Simulation summary

formula	symmetry	case	theory	result
Be1 Mg1 S2	I4̄2d, no. 122	temperature: 300	HSE06 hybrid DFT	lattice thermal conductivity along c at 300 K by the Boltzmann equation in HSE06 21.69 W/(m K)
Sc2SbTe	R-3m	spin-orbit: if heavy	the Boltzmann equation for a metal (on r2SCAN's electron-phonon coupling, with PBEsol's spin-orbit correction)	phonon-limited resistivity at 300 K in r2SCAN, with any correction for spin-orbit coupling 24.60 μΩ cm; phonon-limited resistivity at 300 K along the best direction in r2SCAN, with any correction for spin-orbit coupling 23.43 μΩ cm; ratio of the highest to the lowest resistivity by direction in r2SCAN, with any correction for spin-orbit coupling 1.17; mean free path of electrons at 300 K in r2SCAN, with any correction for spin-orbit coupling 7.1 nm; Drude lifetime of the electrons at 300 K 12.1 fs; resistivity at 300 K of a square wire 8 nm wide in r2SCAN, with any correction for spin-orbit coupling 45.0 μΩ cm
ordered Ta₀.₅Nb₀.₅N	Pm, no. 6	-	r2SCAN meta-GGA	spin polarisation of the current, negative for the minority spin 0.00 %; lowest plasma frequency of any direction 3.10 eV; highest plasma frequency of any direction 3.22 eV; resistivity times mean free path 35.9 10⁻¹⁶ Ω m²; resistivity times mean free path, along the best axis 32.8 10⁻¹⁶ Ω m²; resistivity times mean free path, along the worst axis 38.5 10⁻¹⁶ Ω m²
Mg11 Ni1 O12	P4/mmm, no. 123	-	r2SCAN+U	bulk modulus 170 GPa
Al1 Be4 Pt1	R3̄m, no. 166	-	r2SCAN meta-GGA	phonon-limited resistivity at 300 K 11.3 μΩ cm
K1 O3 Te1	I4, no. 79	-	r2SCAN meta-GGA	magnetic moment 0.00 μB per atom
N7 Ti8	Fm3̄m, no. 225	-	linear response in PBEsol	electron-phonon coupling λ 0.86
RaHg	Cmcm	-	r2SCAN meta-GGA	formation energy -0.49 eV per atom
Cs4 Hf1 Se4	P4̄3n, no. 218	-	r2SCAN+rVV10	calculated band gap 3.24 eV
Sm7ScMo6O30	R-3	temperature: 300	Boltzmann equation in r2SCAN+U	mean lattice thermal conductivity in r2SCAN+U at 300 K 1.52 W/(m K); lattice thermal conductivity in its worst direction at 300 K by the Boltzmann equation in r2SCAN+U 1.47 W/(m K); ratio of the best direction's lattice thermal conductivity to the worst's at 300 K by the Boltzmann equation in r2SCAN+U 1.10; mean width of the phonons, as a share of their frequency, in r2SCAN+U at 300 K 3.6 %; share of the lattice thermal conductivity that is tunnelling between modes at 300 K by the Boltzmann equation in r2SCAN+U 40.95 %
Ag2SiS3	Cmc21	-	r2SCAN+rVV10	volume 20.9 Å³ per atom
Ir1 Li1 Te1	P6₃/mmc, no. 194	-	r2SCAN+rVV10	volume 16.1 Å³ per atom